{"formula": "GaAl3AsSb3", "sg": "P3m1", "case": "(11-20) facet, 4.3 Å film", "xc": "r2SCAN", "mean nearest-neighbour distance [Å]": 2.532, "vertical distance between the film's topmost and bottommost nuclei [Å]": 2.791, "minimum interatomic distance [Å]": 2.389}
{"formula": "TaMn2Si", "sg": "Fm-3m", "case": "(110) facet, 6.2 Å film", "xc": "PBEsol", "mean nearest-neighbour distance [Å]": 2.478, "vertical distance between the film's topmost and bottommost nuclei [Å]": 4.213, "minimum interatomic distance [Å]": 2.449}
{"formula": "Zr3Pt3ZnAl2", "sg": "Amm2", "case": "(010) surface, 6.1 Å film", "xc": "r2SCAN", "mean nearest-neighbour distance [Å]": 2.650, "vertical distance between the film's topmost and bottommost nuclei [Å]": 4.494, "minimum interatomic distance [Å]": 2.604}
{"formula": "Ba2Bi2S5", "sg": "C2/m", "case": "(110) facet, 9.7 Å film", "xc": "HSE06", "mean nearest-neighbour distance [Å]": 2.724, "vertical distance between the film's topmost and bottommost nuclei [Å]": 8.620, "minimum interatomic distance [Å]": 2.527}
{"formula": "ordered Bi2S2.5Se0.5", "sg": "C2/m", "case": "(010) facet, 4.0 Å film", "xc": "r2SCAN", "mean nearest-neighbour distance [Å]": 2.556, "vertical distance between the film's topmost and bottommost nuclei [Å]": 3.168, "minimum interatomic distance [Å]": 2.517}
{"formula": "TaGaOCl4", "sg": "C2", "case": "sheet, 3 layers", "xc": "r2SCAN+rVV10", "mean nearest-neighbour distance [Å]": 2.296, "thickness d from the bottommost to the topmost atom [Å]": 15.04, "average spacing between adjacent layers [Å]": 5.814}
{"formula": "Hf2ZnIn", "sg": "P4/mmm", "case": "(110) facet, 6.4 Å film", "xc": "r2SCAN", "mean nearest-neighbour distance [Å]": 2.908, "vertical distance between the film's topmost and bottommost nuclei [Å]": 4.781, "minimum interatomic distance [Å]": 2.835}
{"formula": "Cu2Te", "sg": "Cmcm", "case": "sheet, 1 layer", "xc": "r2SCAN+D3(BJ)", "mean nearest-neighbour distance [Å]": 2.493, "thickness d from the bottommost to the topmost atom [Å]": 5.856, "a-axis length [Å]": 3.178, "b [Å]": 3.886}
{"formula": "TaIr", "sg": "Pmma", "case": "(100) facet, 13.7 Å film", "xc": "r2SCAN", "mean nearest-neighbour distance [Å]": 2.682, "vertical distance between the film's topmost and bottommost nuclei [Å]": 11.63, "minimum interatomic distance [Å]": 2.642}
{"formula": "Au4Cu", "sg": "I4/mmm", "case": "(101) facet, 5.7 Å film", "xc": "r2SCAN", "mean nearest-neighbour distance [Å]": 2.612, "vertical distance between the film's topmost and bottommost nuclei [Å]": 3.801, "minimum interatomic distance [Å]": 2.512}
{"formula": "Sr4RhAg2", "sg": "C2/m", "case": "(110) surface, 4.4 Å film", "xc": "r2SCAN", "mean nearest-neighbour distance [Å]": 2.831, "vertical distance between the film's topmost and bottommost nuclei [Å]": 5.165, "minimum interatomic distance [Å]": 2.584}
{"formula": "YNi2In", "sg": "P6_3/mmc", "case": "(10-10) facet, 11.3 Å film", "xc": "r2SCAN", "mean nearest-neighbour distance [Å]": 2.568, "vertical distance between the film's topmost and bottommost nuclei [Å]": 9.561, "minimum interatomic distance [Å]": 2.356}